First-principles data

At the r²SCAN level, GeYZn (space group P6$_3$/mmc, no. 194) shows a D$_{calc}$ of 6.24 g cm⁻³, a formation energy ΔE$_{cp}$ relative to the most competing phases of -69 meV atom⁻¹, a cohesive energy E$_c$ of 3.94 eV/atom and a total density of states (TDOS) at E$_F$ of 0.17 per eV per atom.